Computed values

Q: What does HSE06 on r²SCAN geometries give for an O atom (bonded to 4 In; 3.04 Å from the defect) at an O vacancy holding one H (charge +1; as H on metal; the missing O was bonded to 2 In, 1 Ga and 1 Zn; nearest metals In at 2.1 Å, Ga at 2.1 Å, In at 2.2 Å, Zn at 2.4 Å and Zn at 3.4 Å) in amorphous 4:1:1 indium-gallium-zinc oxide (remark: such values missed their lab check; a learned potential made the glass)?
A: The ¹⁷O NMR quadrupolar coupling parameter C_Q is 2.64 MHz.